* wurtzite AlN (P63mc), Li on Al's site next to interstitial H, charge 0, spin 1/2, about Cs symmetry, nucleus: Al with 4 N at 1.88 to 1.90 Å, 4.63 Å from the atom with the most spin, mean of 2 alike: HSE06 (remark: the isotropic part lacks core polarization) smallest-magnitude principal component of A(²⁷Al) -1.30 MHz, intermediate-magnitude principal value of the ²⁷Al hyperfine tensor -1.31 MHz, ²⁷Al principal hyperfine constant A_ii (largest in magnitude) 2.31 MHz
* α-Al2O3 (R-3c), Mg on Al's site next to N on O's site, charge +3, spin 1/2, about C1 symmetry, nucleus: Al with 5 O at 1.73 to 1.92 Å, 2.34 Å from the atom with the most spin: HSE06 (remark: the isotropic part lacks core polarization) smallest-magnitude principal component of A(²⁷Al) -1.06 MHz, intermediate-magnitude principal value of the ²⁷Al hyperfine tensor -3.54 MHz, ²⁷Al principal hyperfine constant A_ii (largest in magnitude) -5.36 MHz
* HfO2 (Pca21), Al on Hf's site next to interstitial H, charge -1, spin 1/2, about C1 symmetry, nucleus: Al with 6 O at 1.87 to 2.04 Å, part of the defect, 3.9 Å from the atom with the most spin: HSE06 (remark: this charge is never the stable one; the electron may be partly the host's own; the isotropic part lacks core polarization) smallest-magnitude principal component of A(²⁷Al) 0.68 MHz, intermediate-magnitude principal value of the ²⁷Al hyperfine tensor 1.09 MHz, ²⁷Al principal hyperfine constant A_ii (largest in magnitude) 1.93 MHz